We ran r²SCAN+rVV10 on H2 adsorbed on a full inhibitor layer of butylphosphonic acid (bound by BuPO3H2 + OH* → PC4H10O3* + H2O; 1.4 per nm²) on amorphous WO3 with 4.1 OH per nm² (a model of tungsten's native oxide) (1.46 nm² cell) (remark: one patch of a glass that a learned potential made) and found that its minimum interatomic distance between H of the adsorbed molecule and O of the substrate surface is 2.50 Å and its total Bader charge of the adsorbed molecule is 0.01 e.

We ran r²SCAN+rVV10 on HCl adsorbed on a full inhibitor layer of acetic acid (bound by AcOH + OH* → C2H3O2* + H2O; 0.7 per nm²) on SiOCH, modeled as methylated amorphous SiO2 with 2.8 Si-CH3 and 1.4 OH per nm² (surface cell area 1.45 nm²) (remark: one patch of a glass that a learned potential made; the slab may have a lower form) and found that its minimum interatomic distance between H of the adsorbed molecule and O of the substrate surface is 1.85 Å and its total Bader charge of the adsorbed molecule is -0.02 e.